DFT results

Formula & Space group & Theory & Result \\
\hline
rhombohedral ordered Ba$_{0.8}$Sr$_{0.2}$SnO$_3$ & R-3m & r2SCAN meta-GGA & electrons per atom (filled shells, Ba 5p) 5.9; band centre from the valence band top (filled shells, Ba 5p) -10.28 eV; electrons per atom (filled shells, Sn 5s) 0.6; band centre from the valence band top (filled shells, Sn 5s) -6.73 eV; electrons per atom (filled shells, Sn 5p) 0.9; band centre from the valence band top (filled shells, Sn 5p) -3.91 eV \\
tetragonal BaMg$_2$Al$_2$ & I4/mmm & r2SCAN meta-GGA & electrons per atom (filled shells, Ba 5p) 6.0; band centre from the Fermi level (filled shells, Ba 5p) -13.47 eV; electrons per atom (filled shells, Al 3p) 3.2; band centre from the Fermi level (filled shells, Al 3p) -1.47 eV \\
monoclinic C$_6$H$_{22}$N$_2$O$_6$P$_2$ & P2$_1$/c & r2SCAN+rVV10 & electrons per atom (filled shells, O 2p) 5.0; band centre from the valence band top (filled shells, O 2p) -2.04 eV; electrons per atom (filled shells, N 2p) 4.0; band centre from the valence band top (filled shells, N 2p) -6.12 eV \\
rhombohedral CoPt$_3$O$_8$ & R-3m & r2SCAN+rVV10 & electrons per atom (filled shells, Co 3d) 7.0; band centre from the valence band top (filled shells, Co 3d) -2.51 eV; electrons per atom (filled shells, Pt 5d) 7.6; band centre from the valence band top (filled shells, Pt 5d) -3.69 eV; electrons per atom (filled shells, O 2p) 4.8; band centre from the valence band top (filled shells, O 2p) -4.01 eV \\